Calculated properties

| compound | space group | case | theory | remark | result |
|---|---|---|---|---|---|
| ordered CrBr0.5Cl2.5 | - | 2D form | PW91 | - | ΔHf -1.23 eV per atom |
| Hg2AsI | #160 | 2D form, 3 layers | LDA | - | density of states within about 0.2 eV of the Fermi energy 0.099 states/eV per atom |
| Ti5SiN8 | #82 | neutral Si-on-Ti antisite (Si_Ti) (site 1 of 2), 28-atom cell, from the pure elements | r2SCAN | - | formation energy 0.75 eV |
| ordered Sc0.25In0.25Al0.5N | #6 | N-site O (O_N) (next to 3 Al and 1 In), 1 in 16 | PBE | - | lattice parameter a 5.511 Å; cell parameter along the b axis 3.313 Å; unit-cell parameter c 5.687 Å; ⟨d⟩ from the doped site to its 4 NNs 2.124 Å; relative change in mean atomic volume 0.712 % |
| Cu2WS4 | - | S-site As (As_S) in a sheet, 12.5% As | HSE03 | doubtful | conduction band minimum below the vacuum level 5.35 eV |
| Na2HgSI | #123 | - | PET-OMAD-S (machine-learned potential) | - | ΔHf -0.82 eV per atom |
| GaBP2(11-20) | #160 | 7.0 Å film | LDA | - | conduction band minimum below the vacuum level 4.86 eV |
| Si2GeN4(010) | #11 | 4.4 Å film | PBE | - | VBM depth below vacuum 5.84 eV |
| MnFeTe2 | P-3m1 | (10-10) surface, 3.6 Å film | LDA | - | total magnetic moment per atom 1.58 μB/atom |
| MnCdV2O7 | #5 | - | HSE06 | not the ground state | total magnetic moment per atom 0.45 μB/atom |
| β-Y2Si2O7 | C2/m | (110) surface, 5.4 Å film | PBEsol | - | VBM depth below vacuum 6.17 eV |
| LuCoTeSe(11-20) | #156 | 5.6 Å film | revPBE | - | density of states within about 0.2 eV of the Fermi energy 0.923 states/eV per atom |